r2SCAN + Landauer transport run on interstitial O at the asymmetric Σ51 (1 -4 0)/(-10 -2 7) GB (48.9°) in bcc Mo, MLIP stability rank 76/121 (rank 1 most stable), solute coverage 0.81 atoms/nm² (remark: this method missed its lab check on pure metals' clean boundaries; the solute changed the boundary's structure) finished: solute-induced increase in specific grain boundary resistance = -0.031 fΩ m², specific resistance = 0.988 fΩ m², ⟨R⟩ for electrons impinging from the (1 -4 0) grain = 55.6 %, ⟨R⟩ for electrons impinging from the (-10 -2 7) grain = 53.4 %, G/A (Landauer) = 0.5519 ×10¹⁵ S/m²
LAK + Landauer transport run on C at the symmetric tilt GB in hcp Ru with boundary plane (10-11) and tilt axis [1-210], interstitial solute, areal density 2.53 nm⁻² (remark: the same calculation in r2SCAN missed its lab check on pure metals' clean boundaries; may not be converged) finished: solute-induced increase in specific grain boundary resistance = 0.175 fΩ m², specific resistance = 0.463 fΩ m², mean probability of electron backscattering at the interface = 43.0 %, G/A (Landauer) = 0.9289 ×10¹⁵ S/m²
r2SCAN + Landauer transport run on Mo at the Σ9 symmetric tilt GB in fcc Cu with boundary plane (221) and tilt axis [1-10], solute in place of Cu, solute density per area 2.61 nm⁻² (remark: this method missed its lab check on pure metals' clean boundaries; what a magnetic solute adds depends strongly on the functional; the functionals differ on the solute's moment; may not be converged) finished: solute-induced increase in specific grain boundary resistance = 0.718 fΩ m², specific resistance = 0.968 fΩ m², mean probability of electron backscattering at the interface = 52.4 %, G/A (Landauer) = 0.5420 ×10¹⁵ S/m²